InGaZnO4 (R3m) with W on 25% of the Zn sites (3.1×10²¹ cm⁻³), crystal with Ga and Zn in separate layers, periodic array of neutral dopants, at the undoped r2SCAN lattice, site symmetry m, no spin-orbit coupling by TASK on r2SCAN geometries (remark: not checked against measurements; another form is close in energy, and other methods may prefer it; its carriers are neither clearly free nor bound; the valence band edge is ill-defined) -> mean energy of the second-lowest majority-spin W d level in the conduction band (above the valence band edge) 4.26 eV, bottom of the second-lowest majority-spin W d level in the conduction band (above the valence band edge) 3.75 eV, top of the second-lowest majority-spin W d level in the conduction band (above the valence band edge) 4.54 eV, filling of the second-lowest majority-spin W d level in the conduction band 42 %, share on W of the second-lowest majority-spin W d level in the conduction band 55 %